Simulation summary

When GaAlS3 (Cc) (+1.5% uniaxial strain along [001], other dimensions held) is calculated with HSE06 hybrid DFT, the calculated E$_{gap}$ is 3.29 eV.
When BaSrCrTaO6 (F-43m) is calculated with DFT (PBEsol) (remark: not the ground state; doubtful), the m$_{h}$* (harmonic average over directions) is 2.632 m_e.
We ran PET-OMat-S (machine-learned potential) on CuIrAg (P4/nmm) and found that its compression modulus is 163 GPa.
When Zr2Ti3VO2 (Imm2) (-3.6% uniaxial strain along [010]) is calculated with r²SCAN+D3(BJ)+SOC, the calculated E$_{gap}$ is 0.00 eV.
When ordered In$_{0.5}$Ga$_{0.5}$S (I4/mcm) is calculated with PET-OMAD-S (machine-learned potential), the E$_{form}$ is -0.60 eV per atom.
When YRbTe$_{2}$ (R$\bar{3}$m) (on the lattice of RbScTe2) is calculated with HSE06 hybrid DFT, the calculated smallest direct gap is 2.565 eV.
When Fe3As2 (P-3m1) is calculated with rMS-RPBEl, the total magnetic moment per atom is 0.19 μB/atom.
When B$_{6}$P$_{2}$AsSb$_{3}$ (P3m1) (-0.8% biaxial strain in the (10-10) plane) is calculated with HSE06 hybrid DFT, the calculated E$_{gap}$ is 0.52 eV.